First-principles data

Crystal; Space group; Functional; Result
Cs2TcBrCl5; I4mm; r²SCAN+rVV10; net spin moment 0.0 μB/atom
LuFe2O4; C2/m; r²SCAN+U; "Lu 5d electron count per atom (filled states) 1.2; centroid of the occupied Lu 5d PDOS (EF = 0) -5.31 eV; Lu 4f electron count per atom (filled states) 14; centroid of the occupied Lu 4f PDOS (EF = 0) -4.28 eV; Fe 3d electron count per atom (filled states) 5.9; centroid of the occupied Fe 3d PDOS (EF = 0) -6.04 eV"
CaLa2Ir2; P4/mbm; r2SCAN; "C11 104 GPa; C12 64.1 GPa; C13 61.8 GPa; C33 122 GPa; C44 19.7 GPa; C66 30.5 GPa"
LaIrIn; P-62m; r2SCAN; "ε2^inter(0.5 eV) 74; ε2^inter(0.75 eV) 55; ε2^inter(1 eV) 33; ε2^inter(1.25 eV) 26; ε2^inter(1.5 eV) 21; ε2^inter(2 eV) 16"
SrAgScTe3; Pnma; r²SCAN+rVV10; ΔE(VB1–VB2) 0.11 eV
Ti4FeN2; Cmcm; r2SCAN; "shear modulus of elasticity 144 GPa; E-modulus 355 GPa; Poisson ratio (ν) 0.24; density 5.60 g/cm3; bulk modulus 224 GPa; AU 0.06"
cubic perovskite BaNbO3; Pm-3m; r2SCAN; "main component Vzz of the EFG tensor at Ba 0.00 ×10²¹ V/m²; main component Vzz of the EFG tensor at Nb 0.00 ×10²¹ V/m²; main component Vzz of the EFG tensor at O 0.81 ×10²¹ V/m²; EFG asymmetry parameter η at the O site 0.00; O NQCC (absolute value) 0.502 MHz; highest zero-field quadrupole resonance frequency of the O nuclei 0.151 MHz"
Sc3Te; P21/m; r2SCAN; computed Eg 0.0 eV